Computed values

scandium aluminum nitride ScAlN2 (P3m1); DFT (PBE); calculated lowest direct bandgap 2.907 eV
InSbSeTe2, nanosheet; HSE06@PBE; calculated lowest direct bandgap 1.428 eV